Calculated properties

HSE06 predicts that Li2HgSiS3Se [Cm] has an average volume per atom of 21.4 A^3/atom.